Calculated properties

DFT-PBE run on NbWCN in P3m1, (11-20) surface, 7.4 Å film finished: avg. NN distance r_NN = 2.119 angstrom, extent of the slab's atomic coordinates along the surface normal = 5.820 angstrom, shortest interatomic distance = 2.021 angstrom
PW91 run on MnCoP in Pnma finished: density of electronic states g(E) within roughly 0.4 eV on either side of the Fermi level = 0.587 states/eV per atom, spin polarization near the Fermi level = -14.14 %, maximum local spin moment = 2.497 μ_B
DFT-PBE run on Hf3S2Se2Te2, neutral Te vacancy in a sheet, 27-atom cell (remark: doubtful) finished: electron work function = 4.6 eV
DFT-PBE run on shandite Co3S2Sn2, neutral antisite cobalt on the tin sublattice (6-fold site), 28-atom simulation cell, with respect to the elemental phases (remark: doubtful: it includes the strain energy of another functional's geometry) finished: E_f = 2.0 eV